| crystal | system | theory | remark | result |
|---|---|---|---|---|
| complexation equilibrium [Zn(H$_{2}$O)$_{6}$]²⁺ + C$_{6}$H$_{5}$O⁻ ⇌ [Zn(C$_{6}$H$_{5}$O)(H$_{2}$O)$_{5}$]⁺ + H$_{2}$O in water | ligand, in any protonation state: phenolate | DLPNO-CCSD(T)/CBS//B3LYP-D4 plus ωB97M-V/SMD solvation with no outer waters | the same calculation in ωB97M-V/SMD missed its lab check; the method's mean absolute error on like measurements is 9.5 log units | binding constant expressed as log10 K at 25 °C 8.4 |
| polar orthorhombic (Pca21) HfO2 with Y on 12.5% of the cation sites, Ti on 6.25% of the cation sites and compensating vacancies on 3.12% of the O sites | stress-free, one quasi-random Hf26Y4Ti2O62 cell, single domain, axis 1 the long one and 3 along the polarization as counted from fluorite | DFT-HSE06 | not checked against measurements; the polar phase is strongly distorted | stiffness tensor element c$_{44}$ 78 GPa; stiffness tensor element c$_{55}$ 67 GPa; stiffness tensor element c$_{66}$ 91 GPa |
| reaction Cu(hfac)2(g) + 2 [Al(N(CH3)2)3]2(g) + 4 H2(g) → CuAl2(s) + 2 Al(N(CH3)2)2(hfac)(g) + 8 HN(CH3)2(g) | hfac: hexafluoroacetylacetonate | RPBE//rev-vdW-DF2 | this method missed its lab check, putting depositions too far uphill | ΔE$_{elec}$ of reaction -2.57 eV; reaction free energy at 200 °C with each gas at 1 bar -5.40 eV; reaction free energy at 300 °C with each gas at 1 bar -6.10 eV; reaction free energy at 400 °C with each gas at 1 bar -6.77 eV |
| Si(100)-(2×1), with one Br on each dimer atom | one impact of a neutral 15 eV Ar atom, incident along the normal, on a line that passes 0.93 Å from Br 2.1 Å above the top and 0.70 Å from Si at the top, slab at 0 K, at the moment of the greatest force on the projectile | r2SCAN molecular dynamics | one trajectory, not a mean | force experienced by the projectile 23.3 eV/Å; distance between the projectile and the nearest Br atom 1.86 Å; projectile depth coordinate measured from the host's highest atom (positive into the solid) -3.44 Å; projectile's kinetic energy 4.14 eV |
| unfunctionalized TiN(100) | ordered monolayer of the amine C18H39N (R-NH2 → RNH2*, R = octadecyl), packing density 3.2 molecules/nm², 2 per supercell | optB88-vdW on rev-vdW-DF2 geometries | not checked against measurements; noisy by about 0.05 eV | φ (uncoated substrate) 3.20 eV |
| amorphous SiO2 with 4.1 OH per nm², carrying the product of Ru(chd)(CO)3 → Ru(chd)(CO)2* + CO | H2 adsorbed, simulation cell cross-section 1.45 nm² | r2SCAN+rVV10 | one patch of a glass that a learned potential made; the precursor's own reaction is doubtful; the slab has a lower form | d(H_ads–O_surf), shortest 2.86 Å; net Bader charge on the adsorbed molecule 0.00 e |
| clean InP(110) with adsorbed CF$_{2}$ | not dissociated, surface concentration 0.68E14 cm-2 | r2SCAN+rVV10 | a bond of the surface opens | net QTAIM charge of the adsorbate -0.97 e; vacuum-level change caused by the adsorbate 0.26 eV |
| gaseous CrO2Cl2⁻ | doublet, anion of: dichlorodioxochromium | ωB97X-D3(BJ) | - | q$_{Hirshfeld}$(Cr) 0.53 e; Hirshfeld (stockholder) charge of each O atom -0.40 e; Hirshfeld (stockholder) charge of each Cl atom -0.36 e; net Hirshfeld spin population at the Cr site 1.01; Hirshfeld N$_{α}$ − N$_{β}$ for each O atom -0.05; Hirshfeld N$_{α}$ − N$_{β}$ for each Cl atom 0.04 |